Simulation summary

- triclinic Ag2CuO4P (space group P1), Ni_Cu center: the study of a defect (r2SCAN, along one configuration coordinate) defect Huang-Rhys factor S 18.8, RT width of the acceptor PL band 0.45 eV
- Th3AsN3 (space group R-3), C on N's site: the study of a defect (r2SCAN+rVV10, along one configuration coordinate) defect Huang-Rhys factor S 7.2, RT width of the acceptor PL band 0.262 eV
- M-fergusonite LuNbO4, N_O center: the study of a defect (r2SCAN, along one configuration coordinate) defect Huang-Rhys factor S 19.6, RT width of the acceptor PL band 0.666 eV
- orthorhombic C2F4S2 (space group Pbca), O_F center: the study of a defect (r2SCAN+rVV10, along one configuration coordinate) (remark: relaxed again to a volume 10% smaller than its try's) defect Huang-Rhys factor S 14.1, RT width of the acceptor PL band 0.558 eV
- rhombohedral zinc indium gallium oxide ZnInGaO4 (space group R3m), Li_Zn center: the study of a defect (r2SCAN, along one configuration coordinate) defect Huang-Rhys factor S 16.8, RT width of the acceptor PL band 0.561 eV
- pyrite-type F2Mg, Li_Mg center: the study of a defect (r2SCAN, along one configuration coordinate) defect Huang-Rhys factor S 60.8, RT width of the acceptor PL band 1.15 eV
- α-Si3N4 (space group P31c), C on N's site: the study of a defect (r2SCAN, along one configuration coordinate) defect Huang-Rhys factor S 8.9, RT width of the acceptor PL band 0.666 eV
- triclinic C5H7ON3S·3H2O (space group P-1), P_S center: the study of a defect (r2SCAN+rVV10, along one configuration coordinate) defect Huang-Rhys factor S 3.0, RT width of the acceptor PL band 0.598 eV
- orthorhombic Ag2Se3Si (space group Cmc2_1), Zn_Si center: the study of a defect (r2SCAN+rVV10, along one configuration coordinate) defect Huang-Rhys factor S 189.7
- CaGa2S4 (space group P21/c), Zn on Ga's site: the study of a defect (r2SCAN, along one configuration coordinate) defect Huang-Rhys factor S 24.6, RT width of the acceptor PL band 0.472 eV
- O1-NiO2 (space group P-3m1), N_O center: the study of a defect (r2SCAN+rVV10, along one configuration coordinate) defect Huang-Rhys factor S 2.7, RT width of the acceptor PL band 0.27 eV
- triclinic silver phosphide AgP15 (space group P-1), Si_P center: the study of a defect (r2SCAN+rVV10, along one configuration coordinate) defect Huang-Rhys factor S 4.2, RT width of the acceptor PL band 0.21 eV
- AgMoO2(PO4) (space group P21/c), N on O's site: the study of a defect (r2SCAN, along one configuration coordinate) defect Huang-Rhys factor S 10.8, RT width of the acceptor PL band 0.567 eV
- monoclinic Ag2GeHgS2Te2 (space group C2), Sb_Te center: the study of a defect (r2SCAN+rVV10, along one configuration coordinate) defect Huang-Rhys factor S 11.7, RT width of the acceptor PL band 0.23 eV
- monoclinic Ag2GeHgS2Se2 (space group C2), As_Se center: the study of a defect (r2SCAN+rVV10, along one configuration coordinate) defect Huang-Rhys factor S 12.9, RT width of the acceptor PL band 0.26 eV
- alpha-quartz O2Si (space group P3_221), B_Si center: the study of a defect (r2SCAN, along one configuration coordinate) defect Huang-Rhys factor S 14.9, RT width of the acceptor PL band 0.952 eV
- orthorhombic bismuth molybdenum oxide Bi2MoO6 (space group Aea2), Pb_Bi center: the study of a defect (r2SCAN, along one configuration coordinate) defect Huang-Rhys factor S 16.4, RT width of the acceptor PL band 0.591 eV
- tetragonal As4BeSi2Zn (space group I-4), Ge_As center: the study of a defect (r2SCAN, along one configuration coordinate) defect Huang-Rhys factor S 5.0, RT width of the acceptor PL band 0.24 eV
- tetragonal strontium hafnium oxide Sr2HfO4 (space group P4_2/ncm), Ga_Hf center: the study of a defect (r2SCAN, along one configuration coordinate) defect Huang-Rhys factor S 22.2
- zinc-blende AlP (space group F-43m), Si on P's site: the study of a defect (r2SCAN, along one configuration coordinate) defect Huang-Rhys factor S 7.9, RT width of the acceptor PL band 0.36 eV
- MgCdSe2 (space group P-4m2), Li on Mg's site: the study of a defect (r2SCAN+rVV10, along one configuration coordinate) defect Huang-Rhys factor S 18.8, RT width of the acceptor PL band 0.38 eV
- chalcopyrite GeP2Zn, Si_P center: the study of a defect (r2SCAN, along one configuration coordinate) defect Huang-Rhys factor S 4.5, RT width of the acceptor PL band 0.22 eV
- β-Ga2Se3, As_Se center: the study of a defect (r2SCAN, along one configuration coordinate) defect Huang-Rhys factor S 24.5, RT width of the acceptor PL band 0.37 eV
- monoclinic C5H8O4 (space group P2_1/c), N_O center: the study of a defect (r2SCAN+rVV10, along one configuration coordinate) defect Huang-Rhys factor S 5.6, RT width of the acceptor PL band 0.607 eV